Computed values

Task: estimate the PET-MAD-S 1.6 (machine-learned potential) result for ZrSi2C3 in Pmm2.
Answer: polycrystalline shear modulus in the Voigt-Reuss-Hill approximation 77.22 GPa, polycrystalline Young's modulus (Hill) 202.6 GPa, ν (Hill average) 0.312, polycrystalline longitudinal elastic wave velocity v_l 8.238 km s⁻¹, v_t (polycrystal) 4.308 km s⁻¹ and Debye temperature derived from elastic moduli 623.3 K

Q: What does PET-MAD-S 1.6 (machine-learned potential) give for ordered TaGe0.5Si1.5 in Amm2?
A: The polycrystalline shear modulus in the Voigt-Reuss-Hill approximation is 132.0 GPa, the polycrystalline Young's modulus (Hill) is 307.4 GPa, the ν (Hill average) is 0.165, the polycrystalline longitudinal elastic wave velocity v_l is 5.803 km s⁻¹, the v_t (polycrystal) is 3.676 km s⁻¹ and the Debye temperature derived from elastic moduli is 491.4 K.

Q: What does DFT-PBEsol give for AuSr2O2Br in R-3m?
A: The polycrystalline shear modulus in the Voigt-Reuss-Hill approximation is 17.73 GPa, the polycrystalline Young's modulus (Hill) is 47.80 GPa, the stiffness matrix element C11 is 82.97 GPa, the stiffness matrix element C12 is 45.18 GPa and the stiffness matrix element C13 is 33.31 GPa.

Task: estimate the PET-MAD-S 1.6 (machine-learned potential) result for Pt3YGe in P4mm.
Answer: polycrystalline shear modulus in the Voigt-Reuss-Hill approximation 45.55 GPa, polycrystalline Young's modulus (Hill) 121.4 GPa, stiffness matrix element C11 188.3 GPa, stiffness matrix element C12 96.20 GPa, stiffness matrix element C13 84.06 GPa and stiffness matrix element C33 181.4 GPa

Q: What does PET-OMat-S (machine-learned potential) give for Zn3AuCdRh in I4/mmm?
A: The polycrystalline shear modulus in the Voigt-Reuss-Hill approximation is 28.22 GPa, the polycrystalline Young's modulus (Hill) is 77.18 GPa, the highest phonon frequency at q = 0 for the cell used in the calculation is 222.8 cm^-1, the mixing enthalpy with respect to P4/mmm RhAu2Zn3 and P4/mmm RhCd2Zn3 is -15.01 meV per atom, the ν (Hill average) is 0.368 and the polycrystalline longitudinal elastic wave velocity v_l is 3.582 km s⁻¹.

Q: What does MACE-MPA-0 (machine-learned potential) give for NbTiK2O6 in Fm-3m?
A: The polycrystalline shear modulus in the Voigt-Reuss-Hill approximation is 85.74 GPa, the polycrystalline Young's modulus (Hill) is 216.9 GPa, the stiffness matrix element C11 is 299.8 GPa, the stiffness matrix element C12 is 80.85 GPa, the stiffness matrix element C44 is 72.77 GPa and the ν (Hill average) is 0.265.

Q: What does DFT-PBEsol give for Hg2Mg2S3Se in P3m1?
A: The polycrystalline shear modulus in the Voigt-Reuss-Hill approximation is 15.39 GPa, the polycrystalline Young's modulus (Hill) is 42.24 GPa, the stiffness matrix element C11 is 78.39 GPa, the stiffness matrix element C12 is 48.24 GPa and the stiffness matrix element C13 is 39.95 GPa.

Q: What does PET-MAD-S 1.6+D3(BJ) (machine-learned potential) give for Ag2SrBaSbAs in C2/m?
A: The polycrystalline shear modulus in the Voigt-Reuss-Hill approximation is 32.27 GPa, the polycrystalline Young's modulus (Hill) is 79.31 GPa, the highest phonon frequency at q = 0 for the cell used in the calculation is 173.4 cm^-1, the mixing enthalpy with respect to P-3m1 BaSrAg2Sb2 and P-3m1 BaSrAg2As2 is 9.568 meV per atom, the ν (Hill average) is 0.229 and the polycrystalline longitudinal elastic wave velocity v_l is 3.780 km s⁻¹.

Task: estimate the rVV10 result for diphosphorus triselenide (P2Se3) in P-3m1.
Answer: polycrystalline shear modulus in the Voigt-Reuss-Hill approximation 21.12 GPa, polycrystalline Young's modulus (Hill) 54.18 GPa, stiffness matrix element C11 110.8 GPa, stiffness matrix element C12 29.20 GPa and stiffness matrix element C13 17.81 GPa

Task: estimate the PET-OMat-S (machine-learned potential) result for GaHg2CuTe4 in I-4.
Answer: polycrystalline shear modulus in the Voigt-Reuss-Hill approximation 17.65 GPa, polycrystalline Young's modulus (Hill) 46.12 GPa, stiffness matrix element C11 54.52 GPa, stiffness matrix element C12 34.17 GPa, stiffness matrix element C13 31.80 GPa and stiffness matrix element C33 52.87 GPa

Q: What does BEEF-vdW give for Mo2WN6 in C222?
A: The polycrystalline shear modulus in the Voigt-Reuss-Hill approximation is 19.34 GPa, the polycrystalline Young's modulus (Hill) is 54.38 GPa, the highest phonon frequency at q = 0 for the cell used in the calculation is 1116 cm^-1, the mixing enthalpy with respect to P6422 WN2 and P6422 MoN2 is 2.999 meV per atom, the ν (Hill average) is 0.406 and the polycrystalline longitudinal elastic wave velocity v_l is 5.498 km s⁻¹.

Task: estimate the rigid-ion Morse (force field) result for Ca4Ba3O7 in Immm.
Answer: polycrystalline shear modulus in the Voigt-Reuss-Hill approximation 37.41 GPa, polycrystalline Young's modulus (Hill) 96.45 GPa, ν (Hill average) 0.289, polycrystalline longitudinal elastic wave velocity v_l 5.081 km s⁻¹, v_t (polycrystal) 2.767 km s⁻¹ and Debye temperature derived from elastic moduli 360.1 K

Q: What does DFT-PBEsol give for CaPtF in R-3m?
A: The polycrystalline shear modulus in the Voigt-Reuss-Hill approximation is 22.66 GPa, the polycrystalline Young's modulus (Hill) is 62.81 GPa, the stiffness matrix element C11 is 168.1 GPa, the stiffness matrix element C12 is 115.0 GPa, the stiffness matrix element C13 is 39.00 GPa and the stiffness matrix element C33 is 133.5 GPa.

Task: estimate the PET-OMat-S (machine-learned potential) result for HfZrMoCu in F-43m.
Answer: polycrystalline shear modulus in the Voigt-Reuss-Hill approximation 56.40 GPa, polycrystalline Young's modulus (Hill) 148.9 GPa, stiffness matrix element C11 198.2 GPa, stiffness matrix element C12 107.6 GPa, stiffness matrix element C44 65.32 GPa and ν (Hill average) 0.320

Q: What does PET-OMAD-S (machine-learned potential) give for TiSi3O8 in Pmmm?
A: The polycrystalline shear modulus in the Voigt-Reuss-Hill approximation is 166.8 GPa, the polycrystalline Young's modulus (Hill) is 414.6 GPa, the ν (Hill average) is 0.242, the polycrystalline longitudinal elastic wave velocity v_l is 10.77 km s⁻¹, the v_t (polycrystal) is 6.282 km s⁻¹ and the Debye temperature derived from elastic moduli is 1016 K.

Task: estimate the DFT-PBEsol result for AgYSSe in R-3m.
Answer: polycrystalline shear modulus in the Voigt-Reuss-Hill approximation 19.18 GPa, polycrystalline Young's modulus (Hill) 52.76 GPa, stiffness matrix element C11 93.68 GPa, stiffness matrix element C12 66.82 GPa and stiffness matrix element C13 54.26 GPa

Task: estimate the PET-OMat-S (machine-learned potential) result for K2AgIrCl6 in P-3m1.
Answer: polycrystalline shear modulus in the Voigt-Reuss-Hill approximation 2.87 GPa, polycrystalline Young's modulus (Hill) 7.93 GPa, stiffness matrix element C11 18.41 GPa, stiffness matrix element C12 9.08 GPa, stiffness matrix element C13 4.44 GPa and stiffness matrix element C33 27.01 GPa

Q: What does PET-MAD-S 1.6 (machine-learned potential) give for Ga3Zn3PdAg2Sr3 in Cm?
A: The polycrystalline shear modulus in the Voigt-Reuss-Hill approximation is 22.46 GPa, the polycrystalline Young's modulus (Hill) is 58.53 GPa, the highest phonon frequency at q = 0 for the cell used in the calculation is 208.0 cm^-1, the mixing enthalpy with respect to R3m SrPdZnGa and R3m SrAgZnGa is 4.761 meV per atom, the ν (Hill average) is 0.303 and the polycrystalline longitudinal elastic wave velocity v_l is 3.679 km s⁻¹.

Task: estimate the PET-OMat-S (machine-learned potential) result for PbInScBr6 in P312.
Answer: polycrystalline shear modulus in the Voigt-Reuss-Hill approximation 4.58 GPa, polycrystalline Young's modulus (Hill) 12.29 GPa, stiffness matrix element C11 26.23 GPa, stiffness matrix element C12 16.76 GPa, stiffness matrix element C13 8.74 GPa and stiffness matrix element C33 12.09 GPa

Q: What does SevenNet-l3i5 (machine-learned potential) give for Hf2RuAu in Fm-3m?
A: The polycrystalline shear modulus in the Voigt-Reuss-Hill approximation is 8.12 GPa, the polycrystalline Young's modulus (Hill) is 23.96 GPa, the stiffness matrix element C11 is 167.8 GPa, the stiffness matrix element C12 is 167.3 GPa, the stiffness matrix element C44 is 25.87 GPa and the ν (Hill average) is 0.476.

Task: estimate the PET-OMAD-S (machine-learned potential) result for LiTaO2 in P63/mmc.
Answer: polycrystalline shear modulus in the Voigt-Reuss-Hill approximation 115.3 GPa, polycrystalline Young's modulus (Hill) 275.3 GPa, stiffness matrix element C11 470.6 GPa, stiffness matrix element C12 104.1 GPa, stiffness matrix element C13 14.31 GPa and stiffness matrix element C33 243.1 GPa

Task: estimate the PET-OMAD-S (machine-learned potential) result for Rb2CaMgSb2 in P-4m2.
Answer: polycrystalline shear modulus in the Voigt-Reuss-Hill approximation 11.54 GPa, polycrystalline Young's modulus (Hill) 29.06 GPa, stiffness matrix element C11 39.61 GPa, stiffness matrix element C12 9.41 GPa, stiffness matrix element C13 13.13 GPa and stiffness matrix element C33 30.88 GPa

Task: estimate the MACE-MPA-0 (machine-learned potential) result for LuMgNO in P4/mmm.
Answer: polycrystalline shear modulus in the Voigt-Reuss-Hill approximation 140.6 GPa, polycrystalline Young's modulus (Hill) 335.3 GPa, stiffness matrix element C11 352.6 GPa, stiffness matrix element C12 49.42 GPa, stiffness matrix element C13 111.2 GPa and stiffness matrix element C33 404.0 GPa

Q: What does PET-MAD-S 1.6 (machine-learned potential) give for LuFrO2 in P63/mmc?
A: The polycrystalline shear modulus in the Voigt-Reuss-Hill approximation is 44.86 GPa, the polycrystalline Young's modulus (Hill) is 117.2 GPa, the stiffness matrix element C11 is 194.7 GPa, the stiffness matrix element C12 is 67.25 GPa, the stiffness matrix element C13 is 40.05 GPa and the stiffness matrix element C33 is 225.1 GPa.